Computed values

Task: estimate the GGA-PBEsol result for NbSn2 [I4/mcm].
Answer: lowest optical phonon frequency at Γ (imaginary shown as negative) 92.45 cm⁻¹

Q: What does r²SCAN give for GdSnO [P4/nmm]?
A: The lowest optical phonon frequency at Γ (imaginary shown as negative) is 44.80 cm⁻¹.

Q: What does GGA-PBEsol give for HTeY [P-6m2]?
A: The lowest optical phonon frequency at Γ (imaginary shown as negative) is 169.5 cm⁻¹, the average high-frequency dielectric constant is 11.41 and the zero-frequency electronic refractive index (directional average) is 3.378.

Q: What does r²SCAN give for MgMo2O4 [Fd-3m] (at 6 GPa)?
A: The lowest optical phonon frequency at Γ (imaginary shown as negative) is -541.1 cm⁻¹.

Q: What does PET-MAD-S 1.6 (machine-learned potential) give for CsBrF2 [R-3m] (remark: doubtful: it relaxed to a cell whose proportions differ from the given one's by over 8%)?
A: The lowest optical phonon frequency at Γ (imaginary shown as negative) is 57.21 cm⁻¹.

Q: What does HSE give for AlAuZr [P6_3/mmc] (uniaxially strained by -1.5% along [11-20])?
A: The lowest optical phonon frequency at Γ (imaginary shown as negative) is -129.6 cm⁻¹.

Q: What does HSE give for GeNiPd [P4/nmm] (uniaxially strained by +1% along [110])?
A: The lowest optical phonon frequency at Γ (imaginary shown as negative) is 103.0 cm⁻¹.

Q: What does GGA-PBEsol give for AlScZr2 [P4mm]?
A: The lowest optical phonon frequency at Γ (imaginary shown as negative) is 102.4 cm⁻¹, the ρab (phonon-limited, 300 K) is 42.63 μΩ-cm, the phonon-induced electrical resistivity in the c direction at 300 K is 93.26 μΩ-cm, the electron-phonon coupling constant λ is 0.670 and the mean free path of electrons at 300 K is 2.620 nm.

Task: estimate the GGA-PBEsol result for IrSnTe [P21/c].
Answer: lowest optical phonon frequency at Γ (imaginary shown as negative) 68.15 cm⁻¹

Q: What does BLYP give for Au2Nb [I4/mmm]?
A: The lowest optical phonon frequency at Γ (imaginary shown as negative) is 112.3 cm⁻¹.

Task: estimate the GGA-PBEsol result for CaLaAg2As2 [P-3m1].
Answer: lowest optical phonon frequency at Γ (imaginary shown as negative) 68.60 cm⁻¹, ρab (phonon-limited, 300 K) 43.72 μΩ-cm, phonon-induced electrical resistivity in the c direction at 300 K 134.8 μΩ-cm, electron-phonon coupling constant λ 0.407 and mean free path of electrons at 300 K 4.600 nm

Task: estimate the GGA-PBEsol result for YZrNi4Ga2 [P-6m2].
Answer: lowest optical phonon frequency at Γ (imaginary shown as negative) 96.85 cm⁻¹, ρab (phonon-limited, 300 K) 19.11 μΩ-cm, phonon-induced electrical resistivity in the c direction at 300 K 45.98 μΩ-cm, electron-phonon coupling constant λ 0.380 and mean free path of electrons at 300 K 5.050 nm

Task: estimate the r²SCAN result for orthorhombic tungsten trioxide [Pbcn].
Answer: lowest optical phonon frequency at Γ (imaginary shown as negative) -32.64 cm⁻¹

Q: What does GGA-PBEsol give for AuIn3P4 [I-42m]?
A: The lowest optical phonon frequency at Γ (imaginary shown as negative) is 55.42 cm⁻¹.

Task: estimate the r²SCAN result for Ba3SnS4O [R3m].
Answer: lowest optical phonon frequency at Γ (imaginary shown as negative) 43.43 cm⁻¹

Task: estimate the GGA-PBEsol result for AgAlCd2Se4 [I-42m].
Answer: lowest optical phonon frequency at Γ (imaginary shown as negative) 33.00 cm⁻¹